Simulation summary

antifluorite lithium telluride(110) / r2SCAN+rVV10 / specific surface energy: 0.4 J m⁻²
Tl2TeS3 in Pnma, #62 / Boltzmann equation in the hybrid HSE06 (remark: relaxed again to an a axis 6% longer than its try's) / HSE06 mean relative line width of the phonon modes at 300 K from the Peierls-Boltzmann equation: 9.52 %